SrCaNBr in P-3m1; rev-vdW-DF2; hole effective mass m_h* harmonically averaged over directions 3.978 mₑ
MgCd2ZnSe4 in Amm2; SG4; hole effective mass m_h* harmonically averaged over directions 0.242 mₑ
Ag2GaBS4 in I-4; DFT-LDA; hole effective mass m_h* harmonically averaged over directions 0.719 mₑ
LiNbIrTl in F-43m; r2SCAN meta-GGA; hole effective mass m_h* harmonically averaged over directions 0.289 mₑ
InGaSc4N6 in Cm; r2SCAN meta-GGA; hole effective mass m_h* harmonically averaged over directions 0.552 mₑ
Pb3Sn3SeS5 in Cm; r2SCAN+rVV10; hole effective mass m_h* harmonically averaged over directions 0.443 mₑ; highest Gamma-point phonon wavenumber of the calculated cell 236.1 1/cm; enthalpy of mixing ΔH_mix from the R3m end members PbSnSe2 and PbSnS2 0.895 meV/atom
Ba2CuO2F in R-3m; DFT (PBEsol) (remark: doubtful); hole effective mass m_h* harmonically averaged over directions 5.095 mₑ
LiAg2NbS4 in P-42m; r2SCAN meta-GGA; hole effective mass m_h* harmonically averaged over directions 0.830 mₑ; highest Gamma-point phonon wavenumber of the calculated cell 443.4 1/cm
Mg2Zn2SnSiO8 in C2/m; r2SCAN+rVV10 (remark: doubtful); hole effective mass m_h* harmonically averaged over directions 1.521 mₑ
As2Te5 in Fdd2; DFT (PBEsol) (remark: doubtful: the gap is so narrow that the bands may be inverted); hole effective mass m_h* harmonically averaged over directions 0.319 mₑ
Ca2CdWO6 in R3; r2SCAN meta-GGA (remark: doubtful); hole effective mass m_h* harmonically averaged over directions 2.133 mₑ
Lu2ZnTiO6 in R-3; MS-B86bl; hole effective mass m_h* harmonically averaged over directions 1.071 mₑ
CaFeBiHfO6 in R3; r2SCAN+rVV10 (remark: not the ground state); hole effective mass m_h* harmonically averaged over directions 1.864 mₑ; maximum local spin moment 4.004 μ_B; enthalpy of mixing ΔH_mix from the R3 end members CaBi2HfO6 and CaFe2HfO6 22.31 meV/atom
NaKTl2Br4 in Cmmm; AM05 (remark: doubtful); hole effective mass m_h* harmonically averaged over directions 0.365 mₑ
LiCaN in P42/mmc; DFT (PBEsol); hole effective mass m_h* harmonically averaged over directions 0.593 mₑ; G_Hill 40.08 GPa; Young's modulus (Voigt–Reuss–Hill average) 100.8 GPa; second-order elastic constant C11 151.7 GPa; second-order elastic constant C12 30.11 GPa
NaCu2VSe4 in P-42m; r2SCAN meta-GGA (remark: doubtful); hole effective mass m_h* harmonically averaged over directions 0.693 mₑ
Ba2CaB2Se4S2 in P-1; HISS; hole effective mass m_h* harmonically averaged over directions 0.629 mₑ; highest Gamma-point phonon wavenumber of the calculated cell 864.6 1/cm; enthalpy of mixing ΔH_mix from the C2/m end members Ba2CaB2S6 and Ba2CaB2Se6 1.131 meV/atom
YAgTe2 in C2/m; DFT (PBEsol) (remark: doubtful: it relaxed to a cell whose proportions differ from the given one's by over 8%); hole effective mass m_h* harmonically averaged over directions 0.193 mₑ; G_Hill 22.94 GPa; Young's modulus (Voigt–Reuss–Hill average) 60.81 GPa; Poisson's ratio (Voigt–Reuss–Hill average) 0.326; v_L (polycrystal) 3.591 km s⁻¹
LuYTl2Te3S in Pm; r2SCAN meta-GGA; hole effective mass m_h* harmonically averaged over directions 0.273 mₑ
Ag2MnSiS3Se in Cm; DFT-LDA (remark: doubtful: the gap is so narrow that the bands may be inverted); hole effective mass m_h* harmonically averaged over directions 0.967 mₑ
LaMoN3 in Pmc21; r2SCAN meta-GGA; hole effective mass m_h* harmonically averaged over directions 1.157 mₑ
MgZn7SSe7 in P3m1; WC; hole effective mass m_h* harmonically averaged over directions 0.352 mₑ
Mg2SnGeAs2P2 in C2; r2SCAN meta-GGA; hole effective mass m_h* harmonically averaged over directions 0.283 mₑ; highest Gamma-point phonon wavenumber of the calculated cell 357.6 1/cm; enthalpy of mixing ΔH_mix from the I-4 end members Mg2SnGeP4 and Mg2SnGeAs4 3.861 meV/atom
GaPS2Se2 in C2; r2SCAN meta-GGA; hole effective mass m_h* harmonically averaged over directions 0.770 mₑ